According to DFT-r2SCAN, the (0001) surface of Zr₂VMo₃ (R3̄m, #166) (top layer Zr, then V and, on the other side, top layer 3 Mo, then Zr) has a mean surface energy of 2.80 J/m² and a mean tensile surface stress averaged over directions of 2.1 N/m.

According to DFT-r2SCAN, the (11-20) surface of Zr3Cu4Ge2 (P-62m) (ending in 2 Cu over CuGe2 and, on the other side, ending in Cu over 2 Zr) has a mean surface energy of 1.89 J/m² and a mean tensile surface stress averaged over directions of 1.5 N/m.

At the DFT-r2SCAN level, the (100) surface of Y₂RhB₁₀ (Pbam, #55) (top layer a half-occupied layer of B, then 2 B and, on the other side, top layer a half-occupied layer of B, then Y) shows a mean surface energy of 2.51 J/m² and a mean tensile surface stress averaged over directions of 0.6 N/m.

According to DFT-r2SCAN, the (101) surface of Mn₇Pd₉ (I4/mmm, #139) (top layer 2 Mn, then 2 Pd and, on the other side, top layer MnPd₃, then 2 Mn) has a mean surface energy of 1.82 J/m² and a mean tensile surface stress averaged over directions of 0.9 N/m.